Relaxed structures from a DFT study of interstitial H near the interface of Si3N4 on Si(111)

They can include metastable forms and reference structures, such as a clean host or a free molecule. Learned potentials proposed many of the starting structures, and made any amorphous part.

A periodic cell (H26N83Si172, charge -1), relaxed in r2SCAN:
281
Lattice="11.5491 0 0 0 13.3358 0 -0.9832 0.6514 26.3475" pbc="T T T"
Si 1.616 3.391 0.506
Si 7.429 6.509 0.45
Si 11.144 6.69 0.465
Si 3.617 6.931 0.565
Si 11.222 0.314 0.745
Si 5.278 3.606 0.704
Si 1.785 10.191 0.652
Si 5.681 10.208 0.71
Si 3.493 0.19 0.786
Si 9.316 10.245 0.919
Si 9.347 3.39 1.002
Si 7.491 0.186 1.153
Si 1.644 5.695 1.179
Si 11.315 9.011 1.254
Si 7.471 8.86 1.385
Si 5.444 5.768 1.527
Si 3.679 9.106 1.455
Si 1.573 12.401 1.502
Si 5.466 12.406 1.546
Si 3.49 2.39 1.58
Si 7.261 2.482 1.607
Si 9.324 5.671 1.591
Si 11.325 2.417 1.728
Si 9.431 12.423 1.812
Si 1.669 5.704 3.664
Si 11.322 9.033 3.701
Si 7.447 8.993 3.788
Si 3.631 9.066 3.814
Si 3.558 2.403 3.92
Si 7.384 2.432 3.943
Si 9.352 5.727 3.929
Si 5.511 5.761 3.889
Si 1.63 12.409 3.871
Si 5.484 12.417 3.884
Si 11.304 2.396 4.034
Si 9.423 12.402 4.09
Si 1.681 7.922 4.525
Si 3.563 4.635 4.636
Si 9.402 7.968 4.608
Si 3.57 11.284 4.615
Si 7.418 11.259 4.606
Si 5.484 1.292 4.705
Si 7.417 4.639 4.714
Si 11.316 4.645 4.658
Si 5.521 7.97 4.676
Si 11.331 11.222 4.687
Si 1.67 1.272 4.752
Si 9.326 1.319 4.755
Si 1.681 7.924 6.914
Si 5.508 1.302 7.048
Si -0.26 4.627 7.026
Si 3.587 4.622 7.021
Si 5.509 7.967 7.027
Si 9.379 7.96 6.966
Si -0.235 11.288 7.023
Si 3.588 11.291 6.959
Si 7.407 11.292 6.98
Si 1.677 1.292 7.096
Si 9.331 1.304 7.103
Si 7.435 4.636 7.055
Si 1.684 10.155 7.711
Si 9.352 10.191 7.703
Si -0.267 0.196 7.84
Si -0.245 6.847 7.762
Si 3.582 6.835 7.791
Si 7.444 6.866 7.779
Si 5.491 10.197 7.801
Si 3.608 13.487 7.803
Si 1.653 3.532 7.856
Si 5.525 3.518 7.857
Si 9.35 3.52 7.873
Si 7.398 13.506 7.868
Si 1.691 10.187 10.033
Si 9.344 10.195 10.024
Si -0.247 6.827 10.114
Si 3.661 6.778 10.146
Si 7.361 6.819 10.114
Si 3.628 13.496 10.138
Si 1.646 3.542 10.236
Si 5.559 3.594 10.232
Si 5.487 10.202 10.166
Si -0.262 13.571 10.21
Si 9.333 3.504 10.254
Si 7.389 13.516 10.264
Si -0.259 9.093 10.704
Si 3.626 2.398 10.831
Si 3.552 9.017 10.821
Si 7.442 9.061 10.798
Si 9.318 5.769 10.875
Si 1.688 12.407 10.86
Si 9.362 12.388 10.872
Si 1.692 5.786 10.998
Si -0.286 2.465 11.118
Si 5.466 12.38 11.112
Si 7.414 2.389 11.159
Si 5.534 5.763 11.186
Si -0.284 9.1 12.993
Si 3.612 2.389 13.132
Si 3.466 9.067 13.135
Si 7.407 9.112 13.109
Si 9.298 5.82 13.205
Si 9.374 12.376 13.195
Si 1.66 12.466 13.193
Si 1.758 5.817 13.394
Si 7.451 2.357 13.645
Si -0.299 2.593 13.558
Si 5.394 12.344 13.553
Si 9.355 8.069 13.863
Si -0.213 11.273 13.878
Si 1.666 1.375 14.01
Si 5.447 8.188 14.002
Si 7.448 11.27 13.998
Si 3.619 4.494 14.144
Si 1.522 8.077 14.064
Si -0.284 5.061 14.191
Si 3.376 11.145 14.162
Si 9.526 1.095 14.291
Si 5.316 1.241 14.343
Si 5.522 5.854 14.256
Si 7.605 4.693 14.432
H 7.657 11.064 15.465
N 9.669 8.246 15.585
N 5.458 8.99 15.551
N 0.129 11.238 15.623
N 1.949 1.387 15.724
N 3.465 3.828 15.728
H 7.194 2.047 15.802
N -0.548 5.881 15.83
H 5.329 6.035 15.759
N 1.027 8.449 15.792
N 2.98 10.496 15.818
N 9.833 13.607 15.858
H 9.374 9.145 15.958
N 4.785 1.247 16.087
N 8.143 4.753 16.116
H 6.301 8.794 16.087
H 1.526 0.693 16.345
Si 3.304 2.196 16.336
Si -0.434 7.63 16.301
Si 1.315 10.127 16.314
Si 4.304 9.64 16.617
H -0.217 3.16 16.703
Si 9.769 4.981 16.687
Si -0.606 12.41 16.656
N 7.254 2.143 16.817
N 10.361 3.372 16.901
Si 8.745 13.395 17.199
Si 7.162 3.837 17.297
Si 4.033 4.312 17.298
N 7.035 12.988 17.293
Si 5.949 1.134 17.381
H 3.265 7.633 17.446
H 8.197 7.768 17.538
N 5.643 4.36 17.603
H 2.053 5.45 17.64
H 3.522 12.439 17.602
N 3.703 8.5 17.744
N 5.206 10.594 17.713
N 9.651 11.909 17.652
N 0.639 13.049 17.735
N 3.199 2.812 17.924
N 2.982 5.49 18.044
N 10.837 8.159 18.042
N 0.998 10.402 18.024
Si 6.613 11.496 18.067
H 0.326 0.565 18.194
N 9.645 5.774 18.218
Si 9.716 2.684 18.32
Si 9.298 7.396 18.418
N 9.429 1.016 18.459
N 7.852 10.341 18.532
N 3.22 12.175 18.535
N 8.229 3.554 18.672
Si 1.551 11.941 18.715
N 5.143 1.415 19.028
H 10.229 5.386 18.951
Si 0.089 9.337 19.033
Si 9.246 11.208 19.124
H 0.214 3.466 19.222
Si 4.452 11.163 19.204
Si 4.446 8.37 19.273
N 6.137 8.098 19.37
Si 3.759 2.522 19.467
N -0.544 2.85 19.485
N 5.901 12.049 19.528
H 7.361 1.067 19.566
Si 7.354 9.234 19.681
Si 3.091 5.557 19.75
H 1.634 1.729 19.938
Si 8.719 0.65 19.958
N 8.488 7.763 20.003
N 10.348 10.154 20.003
N 3.709 7.119 20.128
Si 7.819 4.157 20.18
Si 5.591 13.576 20.187
N 4.066 4.136 20.288
N 6.626 5.394 20.281
N 4.124 9.797 20.259
N 8.598 12.311 20.313
N 1.184 8.99 20.352
N 2.442 1.944 20.517
N 1.532 6.091 20.538
Si 6.837 6.995 20.467
N 1.502 11.963 20.452
Si 2.207 7.677 20.82
H 9.087 7.87 20.829
Si 10.395 3.129 21.045
N 9.307 4.498 20.952
N 9.192 1.787 21.186
N 6.793 3.224 21.239
Si 5.521 4.39 21.217
N 7.205 9.916 21.218
N 4.369 12.961 21.281
Si 1.363 10.481 21.37
N 6.574 0.646 21.587
Si 2.767 12.506 21.63
Si 7.737 11.535 21.706
N 0.365 3.902 21.814
Si 10.213 10.102 21.779
Si 0.681 5.564 21.917
Si 7.624 1.944 21.982
Si 3.772 9.632 22.028
N 6.532 7.338 22.14
Si 2.07 1.941 22.224
N 2.747 10.921 22.336
N 2.735 8.243 22.369
Si 9.44 5.031 22.533
N -0.827 6.2 22.529
Si 6.605 8.958 22.547
N 0.149 10.435 22.516
N 9.117 11.162 22.6
Si 5.49 13.13 22.585
N 9.614 8.691 22.754
N 2.421 13.656 22.794
N 5.195 4.973 22.864
N 6.528 11.875 23.007
H 2.62 5.486 23.12
N 5.08 9.532 23.065
N 0.595 1.902 23.208
N 3.333 2.68 23.259
N 8.064 5.502 23.322
N 1.698 5.884 23.299
N 9.965 3.607 23.415
Si 6.462 6.1 23.387
Si 0.114 3.515 23.51
N 7.82 1.9 23.68
Si 10.492 7.475 23.651
Si 1.984 7.548 23.775
Si 8.906 9.915 23.789
Si 3.301 1.064 24.044
Si 4.394 3.846 24
N 4.968 13.901 24.027
N 0.434 8.212 24.134
N 7.29 9.519 24.082
Si 5.944 10.639 24.07
Si 0.198 9.95 24.175
Si 6.363 1.525 24.568
Si 9.129 2.667 24.596
Si 0.587 1.695 24.915
N 5.608 2.985 24.874
N 10.176 10.168 24.9
Si 8.358 5.704 25.006
H 3.92 7.98 24.966
H 2.035 11.201 24.964
N 6.732 6.446 25.15
N 9.686 6.877 25.127
N 0.644 3.478 25.179
H 6.292 3.662 25.21
N 2.974 7.67 25.17
H 4.95 12.248 25.211
H 3.346 5.551 25.316
N 1.136 10.845 25.261
H 10.133 11.097 25.302
N 2.165 0.985 25.397
N 10.349 1.464 25.363
N 3.873 4.689 25.387
N 5.051 11.244 25.37
N 8.546 4.037 25.599
H 7.679 13.328 25.61
H 8.139 11.293 25.831
N 7.076 0.763 25.869

A periodic cell (H26N83Si172, net moment 1 μB), relaxed in r2SCAN:
281
Lattice="11.5491 0 0 0 13.3358 0 -0.9832 0.6514 26.3475" pbc="T T T"
Si 7.43 6.51 0.449
Si 1.615 3.393 0.494
Si 11.143 6.688 0.462
Si 3.617 6.93 0.56
Si 11.223 0.315 0.732
Si 5.277 3.605 0.699
Si 1.788 10.189 0.652
Si 5.686 10.212 0.71
Si 3.493 0.192 0.774
Si 9.319 10.243 0.919
Si 9.345 3.39 0.997
Si 7.493 0.188 1.145
Si 1.645 5.694 1.173
Si 11.317 9.006 1.251
Si 7.474 8.859 1.382
Si 5.444 5.767 1.522
Si 3.685 9.104 1.451
Si 1.574 12.4 1.492
Si 5.467 12.411 1.544
Si 3.488 2.389 1.572
Si 7.26 2.482 1.602
Si 9.323 5.67 1.589
Si 11.325 2.416 1.717
Si 9.433 12.423 1.802
Si 1.671 5.7 3.659
Si 11.324 9.025 3.706
Si 7.45 8.99 3.785
Si 3.636 9.061 3.81
Si 3.559 2.399 3.914
Si 7.386 2.429 3.94
Si 9.353 5.722 3.927
Si 5.513 5.756 3.885
Si 1.632 12.404 3.861
Si 5.486 12.418 3.884
Si 11.306 2.39 4.024
Si 9.426 12.399 4.08
Si 1.689 7.915 4.525
Si 3.566 4.63 4.631
Si 11.318 4.638 4.649
Si 9.4 7.96 4.613
Si 3.572 11.279 4.606
Si 7.421 11.256 4.598
Si 1.671 1.266 4.743
Si 5.485 1.296 4.708
Si 9.329 1.314 4.746
Si 7.417 4.634 4.712
Si 5.525 7.964 4.671
Si 11.333 11.218 4.681
Si 1.687 7.919 6.917
Si 3.592 11.283 6.949
Si -0.256 4.618 7.015
Si 3.587 4.611 7.019
Si 5.515 7.964 7.024
Si 9.38 7.951 6.976
Si -0.232 11.281 7.018
Si 7.412 11.286 6.972
Si 1.679 1.28 7.087
Si 5.512 1.296 7.056
Si 9.337 1.293 7.094
Si 7.441 4.626 7.056
Si 1.689 10.151 7.709
Si 9.355 10.185 7.704
Si 1.653 3.52 7.847
Si -0.238 6.835 7.755
Si 3.596 6.823 7.787
Si 7.438 6.852 7.786
Si 5.497 10.194 7.795
Si -0.264 13.523 7.837
Si 3.61 13.476 7.796
Si 5.528 3.521 7.861
Si 9.358 3.508 7.864
Si 7.404 13.498 7.865
Si 1.688 10.185 10.03
Si 9.356 10.189 10.024
Si -0.236 6.822 10.104
Si 7.413 6.836 10.136
Si 3.631 13.467 10.128
Si 1.644 3.525 10.224
Si 9.345 3.485 10.242
Si 3.618 6.795 10.154
Si 5.495 10.197 10.158
Si -0.257 13.559 10.207
Si 5.564 3.521 10.253
Si 7.398 13.494 10.259
Si -0.252 9.082 10.708
Si 3.607 2.362 10.827
Si 3.555 9.033 10.827
Si 7.45 9.076 10.819
Si 9.35 5.744 10.874
Si 1.69 12.398 10.866
Si 9.372 12.375 10.877
Si 1.68 5.761 11.007
Si -0.28 2.449 11.119
Si 5.532 5.743 11.077
Si 5.473 12.368 11.113
Si 7.443 2.358 11.167
Si -0.272 9.082 12.996
Si 3.598 2.333 13.121
Si 3.467 9.065 13.138
Si 7.426 9.109 13.131
Si 9.351 5.808 13.194
Si 1.664 12.45 13.201
Si 9.387 12.357 13.198
Si 1.774 5.811 13.396
Si 7.471 2.314 13.645
Si -0.295 2.579 13.556
Si 5.404 12.323 13.553
Si 5.574 5.775 13.867
Si 9.371 8.052 13.87
Si -0.203 11.253 13.883
Si 1.656 1.353 14.024
Si 5.452 8.175 13.98
Si 7.461 11.264 14.017
Si 3.611 4.449 14.089
Si 1.534 8.067 14.074
Si -0.254 5.042 14.203
Si 3.384 11.139 14.17
Si 9.539 1.073 14.293
Si 5.317 1.215 14.337
Si 7.652 4.656 14.366
H 5.342 5.931 15.408
H 7.654 11.05 15.484
N 9.683 8.232 15.588
N 5.436 8.854 15.575
N 0.144 11.226 15.624
N 1.947 1.413 15.734
N 3.494 3.845 15.691
H 7.122 2.117 15.791
N -0.538 5.875 15.824
N 1.04 8.438 15.796
N 2.995 10.476 15.814
N 9.848 13.59 15.855
H 9.379 9.129 15.96
N 4.778 1.229 16.072
N 8.118 4.791 16.062
H 6.252 8.604 16.131
Si 3.323 2.212 16.318
Si -0.422 7.622 16.311
Si 1.328 10.115 16.32
H 1.531 0.729 16.371
Si 4.31 9.609 16.618
H -0.269 3.162 16.677
Si 9.744 4.997 16.657
Si -0.586 12.4 16.656
N 7.18 2.221 16.805
N 10.306 3.377 16.86
Si 8.764 13.366 17.194
Si 7.123 3.911 17.266
Si 4.014 4.364 17.27
N 7.046 13.005 17.269
Si 5.947 1.143 17.373
N 5.628 4.549 17.514
H 3.243 7.634 17.473
H 8.197 7.819 17.536
H 3.522 12.436 17.582
H 2 5.435 17.655
N 5.219 10.587 17.687
N 9.669 11.905 17.657
N 0.649 13.054 17.731
N 3.689 8.502 17.759
N 3.239 2.85 17.896
N 2.94 5.514 18.028
N 10.845 8.157 18.044
N 1.002 10.402 18.023
Si 6.618 11.504 18.045
H 0.317 0.56 18.196
N 9.614 5.791 18.184
Si 9.666 2.704 18.29
N 9.399 1.032 18.436
Si 9.291 7.415 18.409
N 7.855 10.354 18.527
N 3.224 12.17 18.516
N 8.186 3.593 18.646
Si 1.558 11.94 18.712
H 10.157 5.376 18.933
N 5.139 1.429 19.015
Si 0.093 9.338 19.037
Si 9.25 11.21 19.131
H 0.179 3.493 19.17
Si 4.458 11.163 19.184
Si 4.446 8.375 19.282
N -0.58 2.881 19.441
N 6.137 8.109 19.365
H 7.345 1.067 19.548
Si 3.759 2.542 19.454
N 5.898 12.065 19.495
Si 3.079 5.568 19.738
Si 7.353 9.248 19.678
Si 8.706 0.661 19.945
H 1.643 1.698 19.922
N 8.486 7.771 19.998
N 10.351 10.155 20.004
N 3.71 7.12 20.128
Si 7.8 4.173 20.173
Si 5.591 13.584 20.174
N 4.064 4.15 20.268
N 6.61 5.408 20.277
N 4.131 9.807 20.255
N 8.602 12.322 20.31
N 1.188 8.996 20.352
N 1.508 11.967 20.445
N 2.44 1.964 20.497
N 1.527 6.101 20.529
Si 6.834 7.007 20.465
Si 2.208 7.682 20.821
H 9.088 7.874 20.823
N 9.292 4.515 20.937
Si 10.385 3.15 21.011
N 9.181 1.807 21.161
N 6.78 3.235 21.231
Si 5.51 4.405 21.215
N 7.207 9.93 21.215
N 4.374 12.96 21.268
Si 1.367 10.486 21.37
N 6.575 0.654 21.573
Si 2.772 12.509 21.622
Si 7.745 11.546 21.71
N 0.347 3.908 21.79
Si 10.217 10.104 21.782
Si 0.671 5.57 21.904
Si 7.618 1.958 21.972
Si 3.776 9.641 22.027
N 6.532 7.35 22.137
Si 2.071 1.952 22.209
N 2.75 10.929 22.334
N 2.74 8.249 22.368
Si 9.432 5.038 22.523
N -0.834 6.207 22.52
Si 6.608 8.97 22.545
N 0.154 10.438 22.516
N 9.124 11.169 22.6
Si 5.493 13.137 22.574
N 9.614 8.697 22.755
N 2.424 13.668 22.776
N 5.187 4.986 22.861
N 6.535 11.888 23.006
H 2.614 5.486 23.103
N 5.084 9.545 23.063
N 0.596 1.913 23.192
N 3.333 2.69 23.244
N 8.057 5.507 23.317
N 1.693 5.885 23.285
N 9.957 3.618 23.408
Si 6.457 6.11 23.383
Si 0.106 3.523 23.493
Si 10.491 7.478 23.648
N 7.817 1.907 23.669
Si 1.983 7.546 23.77
Si 8.911 9.923 23.791
Si 3.301 1.073 24.03
Si 4.391 3.853 23.995
N 4.967 13.909 24.015
N 0.434 8.211 24.131
N 7.293 9.53 24.081
Si 5.948 10.652 24.069
Si 0.202 9.95 24.175
Si 6.361 1.532 24.559
Si 9.126 2.673 24.587
Si 0.587 1.704 24.901
N 5.606 2.992 24.867
N 10.181 10.174 24.903
Si 8.355 5.705 24.999
H 3.919 7.973 24.961
H 2.044 11.194 24.967
N 6.73 6.452 25.148
N 9.684 6.878 25.125
N 0.64 3.485 25.165
H 6.29 3.669 25.204
N 2.973 7.665 25.166
H 4.949 12.257 25.213
H 3.338 5.551 25.314
N 1.143 10.84 25.263
H 10.142 11.106 25.298
N 2.166 0.992 25.384
N 10.35 1.469 25.352
N 3.867 4.69 25.385
N 5.057 11.253 25.372
N 8.541 4.04 25.595
H 7.674 13.33 25.599
H 8.143 11.288 25.83
N 7.074 0.768 25.86

A periodic cell (H26N83Si172, charge +1), relaxed in r2SCAN:
281
Lattice="11.5491 0 0 0 13.3358 0 -0.9832 0.6514 26.3475" pbc="T T T"
Si 1.614 3.385 0.494
Si 7.43 6.503 0.455
Si 11.143 6.681 0.465
Si 3.617 6.922 0.567
Si 11.223 0.306 0.732
Si 5.277 3.596 0.706
Si 1.788 10.18 0.657
Si 5.686 10.204 0.718
Si 3.493 0.183 0.774
Si 9.321 10.234 0.925
Si 9.348 3.38 0.995
Si 7.493 0.179 1.149
Si 1.645 5.686 1.175
Si 11.318 8.997 1.259
Si 7.475 8.851 1.387
Si 5.444 5.759 1.526
Si 3.685 9.096 1.456
Si 1.574 12.393 1.492
Si 5.467 12.404 1.547
Si 3.487 2.381 1.573
Si 7.262 2.474 1.603
Si 9.325 5.661 1.589
Si 11.327 2.408 1.717
Si 9.435 12.416 1.804
Si 1.673 5.693 3.662
Si 11.327 9.017 3.716
Si 7.451 8.984 3.791
Si 3.638 9.055 3.815
Si 3.559 2.391 3.916
Si 7.389 2.422 3.941
Si 5.514 5.749 3.888
Si 9.355 5.715 3.927
Si 1.632 12.398 3.863
Si 5.487 12.412 3.887
Si 11.308 2.383 4.025
Si 9.428 12.393 4.083
Si 1.693 7.906 4.532
Si 3.567 4.623 4.631
Si 11.32 4.631 4.649
Si 9.4 7.952 4.617
Si 3.572 11.274 4.606
Si 7.423 11.251 4.598
Si 1.672 1.259 4.745
Si 5.487 1.29 4.707
Si 9.331 1.308 4.748
Si 7.42 4.628 4.71
Si 5.525 7.956 4.675
Si 11.334 11.212 4.684
Si 1.696 7.912 6.928
Si 3.592 11.282 6.949
Si -0.253 4.612 7.015
Si 3.59 4.605 7.018
Si 9.381 7.944 6.981
Si 5.516 7.958 7.028
Si -0.231 11.275 7.022
Si 7.414 11.283 6.972
Si 1.681 1.276 7.089
Si 5.514 1.293 7.056
Si 9.339 1.288 7.097
Si 7.444 4.621 7.053
Si 1.693 10.147 7.71
Si 9.353 10.179 7.705
Si 1.655 3.515 7.847
Si -0.234 6.829 7.754
Si 3.604 6.811 7.802
Si 7.438 6.845 7.788
Si 5.497 10.191 7.788
Si -0.261 13.518 7.839
Si 3.612 13.474 7.797
Si 5.532 3.516 7.857
Si 9.36 3.505 7.863
Si 7.406 13.494 7.865
Si 1.697 10.187 10.032
Si 9.348 10.188 10.027
Si -0.229 6.816 10.104
Si 7.415 6.833 10.137
Si 5.491 10.201 10.149
Si 3.635 13.47 10.13
Si 1.648 3.522 10.224
Si 5.571 3.512 10.244
Si 9.346 3.482 10.241
Si 3.628 6.787 10.173
Si -0.254 13.556 10.21
Si 7.4 13.492 10.26
Si -0.251 9.082 10.686
Si 3.612 2.364 10.831
Si 3.561 9.029 10.828
Si 7.436 9.074 10.818
Si 9.355 5.744 10.87
Si 1.696 12.401 10.872
Si 9.372 12.374 10.876
Si 1.683 5.755 11.013
Si -0.279 2.449 11.116
Si 5.553 5.723 11.106
Si 5.475 12.368 11.113
Si 7.447 2.356 11.169
Si -0.212 9.122 12.972
Si 3.609 2.361 13.127
Si 3.501 9.061 13.14
Si 7.381 9.112 13.136
Si 9.355 5.809 13.197
Si 9.387 12.358 13.196
Si 1.693 12.473 13.209
Si 1.776 5.804 13.409
Si -0.301 2.574 13.553
Si 5.602 5.732 13.552
Si 5.409 12.331 13.555
Si 7.476 2.318 13.652
Si 9.391 8.091 13.723
Si -0.182 11.289 13.875
Si 1.669 1.384 14.034
Si 5.44 8.076 14.004
Si 7.46 11.265 14.025
Si 3.648 4.483 14.096
Si 1.557 8.063 14.057
Si -0.261 5.043 14.208
Si 3.399 11.133 14.175
Si 9.536 1.073 14.301
Si 5.316 1.224 14.341
Si 7.641 4.67 14.371
N 9.713 8.401 15.549
H 7.65 11.03 15.491
N 5.352 8.62 15.646
N 0.133 11.21 15.624
N 1.945 1.466 15.744
N 3.535 3.881 15.697
H 9.805 9.414 15.689
H 7.081 2.153 15.794
N 10.955 5.918 15.847
N 1.025 8.447 15.782
N 3.004 10.454 15.815
N 9.852 13.583 15.856
N 4.773 1.23 16.07
N 8.108 4.831 16.074
H 8.881 8.15 16.09
Si 3.34 2.244 16.318
H 5.969 8.121 16.285
Si 1.339 10.124 16.323
H 1.535 0.777 16.38
Si -0.349 7.594 16.358
Si 4.298 9.556 16.633
H -0.288 3.141 16.67
Si 9.733 4.983 16.695
Si -0.583 12.401 16.661
N 7.149 2.25 16.807
N 10.29 3.364 16.856
Si 8.763 13.347 17.19
Si 7.102 3.937 17.278
Si 4.029 4.397 17.286
N 7.043 13.001 17.253
Si 5.941 1.144 17.375
N 5.635 4.636 17.508
H 3.235 7.61 17.521
H 8.278 7.733 17.545
H 3.524 12.425 17.574
H 1.987 5.378 17.695
N 5.221 10.56 17.668
N 9.67 11.888 17.651
N 0.654 13.052 17.728
N 3.652 8.496 17.802
N 3.262 2.874 17.897
N 2.929 5.528 18.042
N 10.858 8.141 18.044
N 0.996 10.401 18.019
Si 6.615 11.49 18.025
H 0.323 0.559 18.193
N 9.664 5.752 18.241
Si 9.65 2.689 18.294
N 9.386 1.02 18.43
Si 9.345 7.362 18.496
N 7.856 10.334 18.516
N 3.227 12.152 18.506
N 8.177 3.598 18.647
Si 1.562 11.939 18.715
N 5.134 1.422 19.014
H 10.013 5.242 19.046
Si 0.106 9.342 19.047
Si 9.247 11.196 19.128
H 0.16 3.488 19.173
Si 4.46 11.147 19.175
Si 4.442 8.365 19.307
N -0.597 2.873 19.443
N 6.14 8.092 19.357
H 7.336 1.049 19.535
Si 3.76 2.541 19.459
N 5.896 12.055 19.471
Si 7.342 9.244 19.678
Si 3.079 5.562 19.756
Si 8.694 0.646 19.943
H 1.645 1.684 19.921
N 8.49 7.762 20.015
N 10.351 10.139 19.998
Si 7.788 4.154 20.186
N 3.721 7.106 20.156
Si 5.592 13.57 20.166
N 4.063 4.144 20.277
N 6.607 5.395 20.291
N 4.141 9.803 20.264
N 8.598 12.306 20.302
N 1.197 8.992 20.352
N 1.509 11.961 20.444
N 2.439 1.96 20.492
N 1.526 6.098 20.536
Si 6.819 6.994 20.477
Si 2.211 7.674 20.836
N 9.285 4.504 20.936
H 9.068 7.883 20.859
Si 10.38 3.135 21.024
N 9.17 1.795 21.155
N 6.768 3.216 21.238
Si 5.503 4.395 21.232
N 7.201 9.922 21.213
N 4.379 12.944 21.259
Si 1.37 10.482 21.376
N 6.584 0.628 21.564
Si 2.776 12.506 21.62
Si 7.742 11.539 21.712
N 0.347 3.901 21.788
Si 10.218 10.095 21.785
Si 0.669 5.562 21.91
Si 7.613 1.94 21.977
Si 3.776 9.638 22.039
N 6.526 7.345 22.142
Si 2.071 1.949 22.208
N 2.751 10.928 22.335
N 2.735 8.25 22.378
Si 9.429 5.03 22.525
N -0.839 6.199 22.518
N 0.154 10.43 22.516
Si 6.605 8.965 22.552
N 9.123 11.16 22.595
Si 5.494 13.124 22.572
N 9.612 8.689 22.75
N 2.428 13.666 22.769
N 5.185 4.98 22.87
N 6.534 11.877 23.008
H 2.608 5.472 23.119
N 5.083 9.539 23.072
N 0.596 1.905 23.19
N 3.332 2.686 23.244
N 8.055 5.501 23.318
N 1.689 5.88 23.291
N 9.953 3.598 23.393
Si 6.455 6.103 23.393
Si 0.105 3.513 23.493
Si 10.488 7.469 23.65
N 7.815 1.892 23.67
Si 1.98 7.54 23.78
Si 8.91 9.915 23.791
Si 3.301 1.067 24.029
Si 4.389 3.845 24.004
N 4.966 13.902 24.006
N 0.43 8.205 24.131
N 7.294 9.522 24.083
Si 5.949 10.645 24.079
Si 0.203 9.944 24.179
Si 6.358 1.521 24.563
Si 9.126 2.659 24.586
Si 0.586 1.695 24.9
N 5.605 2.981 24.87
N 10.18 10.166 24.9
Si 8.356 5.697 25.003
H 3.916 7.971 24.967
H 2.046 11.184 24.973
N 9.684 6.871 25.125
N 0.635 3.477 25.163
H 6.286 3.657 25.213
N 6.731 6.444 25.152
N 2.971 7.659 25.172
H 4.952 12.251 25.222
H 3.34 5.545 25.322
N 1.143 10.832 25.266
H 10.138 11.096 25.302
N 2.166 0.985 25.383
N 10.35 1.458 25.35
N 3.867 4.682 25.392
N 5.058 11.247 25.379
N 8.546 4.03 25.591
H 7.672 13.318 25.602
H 8.144 11.277 25.835
N 7.069 0.754 25.863
